First-principles data

r2SCAN gives hexagonal Sr3Pd2Au3 in P-62m a bulk elastic modulus of 60 GPa.
r2SCAN gives the (110) surface of ScAl3N4 in I-42m a surface formation energy of 2.09 J m⁻².
r²SCAN+rVV10 gives a (100)-oriented surface of tetragonal Na2InBi5 in I4/mmm a surface formation energy of 0.43 J m⁻².
r2SCAN gives a (101)-oriented surface of orthorhombic zirconium monogermanide in Cmcm a surface formation energy of 1.19 J m⁻².